Calculated properties

The reaction OH* + H2O2 → OOH* + H2O (surface group's replacement) on hydroxylated wurtzite ZnO(0001), with 5.6 bridging OH per nm² (1.08 nm² cell) was studied in r²SCAN+rVV10 (remark: the polar slab has an unscreened field; the product isn't quite the equation's), where its formed Zn-O bond length in the final state (FS) equals 2.18 Å.